Computed values

Fe2Co3Ni4 in C2/m, Pd_{Ni} (next to 5 Co, 2 Fe and 5 Ni), 1 in every 16 substituted
functional: r²SCAN
DOS near E_F (about ±0.4 eV): 0.749 states/eV per atom
spin polarization near the Fermi level: -63.23 %
total spin magnetic moment of the cell: 55.45 μB
maximum site-projected spin moment: 3.080 μB